{"compound": "ZrSi2 (zirconium silicide)", "space_group": "Cmcm", "system": "vacancy-assisted Mo migration, on Zr's site, paired with a Zr vacancy, axes c < a < b", "method": "RPBE on r2SCAN geometries", "remark": "not checked against measurements; an upper bound; activation energies built on it missed their lab check", "energy barrier for migration parallel to [100] [eV]": 4.44, "upper bound on the migration barrier within the (010) plane [eV]": 4.62, "Em (3D), upper bound [eV]": 5.53, "highest transition-state energy among the impurity hops, referenced to the ground-state impurity–vacancy complex [eV]": 4.01}
{"compound": "diffusion of the interstitial F along the Σ5 (210)[001] symmetric tilt grain boundary in L12 Al3Sc", "method": "DFT (PBEsol)", "remark": "not checked against measurements; some host atoms leave their sites in the lowest form", "migration activation energy Ea,m parallel to [001] [eV]": 0.52, "migration activation energy Ea,m parallel to [1-20] [eV]": 0.78, "minimum migration barrier over directions, relative to the bulk value [eV]": 0.02, "migration barrier in the easiest direction minus the bulk's, plus the segregation energy [eV]": -1.10}
{"compound": "anatase TiO2", "system": "Ar(i) migration, path: the lowest for long-range travel, charge 0", "method": "DFT (r2SCAN)", "remark": "not checked against measurements", "Em [eV]": 0.60}
{"compound": "Ir-Al compound IrAl", "space_group": "Pm-3m", "system": "vacancy-assisted Ag migration, substitutional on the Ir site, paired with V_Ir", "method": "PBEsol on r2SCAN geometries", "remark": "not checked against measurements; an upper bound; activation energies built on it missed their lab check", "migration barrier in all three dimensions [eV]": 4.58, "highest transition-state energy among the impurity hops, referenced to the ground-state impurity–vacancy complex [eV]": 2.75}